r²SCAN+rVV10 predicts that a hexagonal wurtzite AlN(0001) slab between the Ti-terminated (111) surfaces of two TiN electrodes shorted together (12 cation layers, rock-salt TiN strained to match the film, abrupt interfaces, single domain, layers numbered along the polarization direction) (remark: not checked against measurements) has an out-of-plane polar offset Δz(cation–anion) at cation plane 7 of 0.59 Å, an out-of-plane polar offset Δz(cation–anion) at cation plane 8 of 0.59 Å, an out-of-plane polar offset Δz(cation–anion) at cation plane 9 of 0.59 Å, an out-of-plane polar offset Δz(cation–anion) at cation plane 10 of 0.59 Å, an out-of-plane polar offset Δz(cation–anion) at cation plane 11 of 0.59 Å and an out-of-plane polar offset Δz(cation–anion) at cation plane 12 of 0.63 Å.

DD-PBE0 predicts that interstitial H in amorphous Ga2O3 (remark: a learned potential made the glass; not checked against measurements) has a σ[ε(+1/-1)] across samples (lowest-energy site for each q, only the hydride for q = -1) of 0.18 eV and a σ[ε(+1/-1)] over samples, each charge at its lowest-energy site of 0.15 eV.

r²SCAN-D4//ωB97X-D3(BJ) gives the process e⁻ + Pd(OH)2 → Pd(OH) + OH⁻ (dissociative attachment, gas phase) (remark: not checked against measurements) a reaction threshold energy from thermochemistry at 0 K of 1.26 eV.

r2SCAN gives La_Zr in the TiN(001)–m-ZrO2(010)–TiN(001) capacitor stack with 5.5 surplus O per nm² (in m-ZrO2, 5.9 Å from the outermost atomic plane of the electrode at interface 1, coordinated by 7 O, 9.2×10¹³ cm⁻²) (remark: one site in one model; not checked against measurements) a ΔE_form (Fermi level of the electrode, dhcp La and hcp Zr reference phases) of 1.30 eV.

r2SCAN predicts that a Ga(Ce) center in ceria (CeO2) has a Bader charge of the Ga atom in charge state +3 of 1.98 e, a Bader charge of the Ga atom in charge state +2 of 1.98 e, a Bader charge of the Ga atom in charge state +1 of 1.99 e and a Bader charge of the Ga atom in charge state -1 of 1.95 e.

r²SCAN+rVV10 predicts that the reaction O-H* + AlHMe2 → O-AlMe2* + H2 (first ligand exchange) on α-cristobalite SiO2(101) with 4.9 single silanols per nm² (1.63 nm² cell) (remark: this method missed its lab check on barriers) has a ΔE‡ relative to the adsorbed reactants of 0.60 eV, an E(TS) − E(separated reactants) of -0.76 eV and a reverse barrier height measured from the adsorbed product state of 1.49 eV.

PBEsol gives wurtzite AlN with 8.33% Lu on the cation sublattice ((0001) film, 0% epitaxial strain, one Al44Lu4N48 SQS supercell, single-domain state) (remark: the same calculation in r2SCAN+rVV10 missed its lab check) a d33,eff of a clamped film along the film normal of 5.88 pm/V.

one-shot HSE06 on r²SCAN+rVV10 orbitals and geometries predicts that a free-standing (101) film of 3 cation layers cut from tetragonal (P42/nmc) HfO2 (indexed on a 3.6 × 3.6 × 5.2 Å cell, in-plane lattice relaxed, with areas as cut, bare) (remark: not checked against measurements) has a parent bulk phase energy with the monoclinic (P21/c) bulk set to zero of 155.5 meV per cation.

r²SCAN + spin-orbit coupling predicts that CsCl-type HgMg (r2SCAN-optimized geometry) has a ⟨vF⟩ of 14.6 ×10⁵ m/s.

ωB97X-D3(BJ) predicts that gaseous NiH2⁻ (doublet, anion of: nickel dihydride) has a q_Hirshfeld(Ni) of -0.43 e, a Hirshfeld atomic charge of each H of -0.28 e, a Hirshfeld atomic spin population of nickel of 1.01 and a Hirshfeld spin population ρ_spin of each H of -0.01.

LAK on r²SCAN geometries gives an O atom (neighbours Ga at 1.83 Å (which has 4 O), Ga at 1.87 Å (3 O), In at 2.19 Å (5 O); 3.03 Å from the defect) at an O vacancy (charge +1; the missing O was bonded to 1 In, 1 Ga and 1 Zn; nearest metals Ga at 1.9 Å, In at 2.1 Å, Zn at 2.2 Å, Ga at 3.6 Å and Ga at 3.7 Å) in InGaZnO4 quenched into the amorphous state at 3 K ps⁻¹ (remark: a learned potential made the glass; this form is never the stable one in HSE06) an atomic s spin population ρs in the PAW sphere of 0.006 electrons and a p-orbital spin population in the atom's PAW sphere of 0.052 electrons.

PBE0-D3(BJ) gives the gas-phase reaction Nb(NtBu)(NEt2)3 + H2 → Nb(NtBu)H(NEt2)2 + HNEt2 (remark: not checked against measurements) an enthalpy change of the reaction at 298 K of 73.4 kJ mol⁻¹ and a ΔS_rxn at 298 K and 1 bar of 68 J/(mol K).

PBEsol gives orthorhombic In4RhCa in #51 (structure optimized with r2SCAN, axes chosen so that a > c > b) a G/A (ballistic) across (001) of 0.221 ×10¹⁵ S/m², a G/A (ballistic) across (100) of 0.217 ×10¹⁵ S/m², a G/A (ballistic) across (010) of 0.320 ×10¹⁵ S/m², a G/A (ballistic) across (110) of 0.302 ×10¹⁵ S/m², a G/A (ballistic) across (101) of 0.231 ×10¹⁵ S/m² and a G/A (ballistic) across (011) of 0.310 ×10¹⁵ S/m².

PBEsol + Landauer transport predicts that the 78-degree asymmetric boundary joining the (1 -3 -1) and (-4 2 -1) faces of two MnP-type RhSi grains (remark: the same calculation in r2SCAN missed its lab check on pure metals' clean boundaries; a lower structure may exist) has an area-specific resistance of 5.09 fΩ m², an average electron reflection coefficient, incident from the (1 -3 -1) grain of 70.6 %, an average electron reflection coefficient, incident from the (-4 2 -1) grain of 56.3 % and a G/A (Landauer) of 0.1245 ×10¹⁵ S/m².

HISS predicts that Cl interstitial in an amorphous In-Ga mixed oxide (In:Ga = 1:1 by moles of metal) (EF at the CBM, referenced to ½Cl2) (remark: a learned potential made the glass; not checked against measurements) has a SD of E_form over sites (charge state -1) of 0.53 eV.

ωB97M-V/SMD//B3LYP-D4 predicts that the aqueous cleavage of the In-O bond of In(OH)2(H2O)-OGa(OH)2(H2O) (a cluster model of an oxide of In, Ga, Zn or Sn, such as IGZO or ITO) by HF with H3O⁺ (3 further explicit waters, etchant at 1 mol/L, its parts already together, a path on which the metal first binds the new group) (remark: this method missed its lab check; the metal has fewer neighbors than in many solids, so may react far more easily than its film; the metal may hold too few waters; ωB97M-V's barriers on metals are below measured ones; forms with a further bridge, which can be much lower, were left out) has a gas-phase electronic term ΔE‡_gas of the Gibbs energy of activation at 25 °C of 62.6 kJ mol⁻¹, a continuum solvation contribution to the Gibbs energy of activation at 25 °C of -7.4 kJ mol⁻¹, a zero-point component ΔE_ZPE of the Gibbs activation energy at 25 °C of -2.0 kJ mol⁻¹, a thermal enthalpy contribution to ΔG‡ at 25 °C of -3.9 kJ mol⁻¹ and a −TΔS contribution to ΔG‡ at 25 °C of 7.3 kJ mol⁻¹.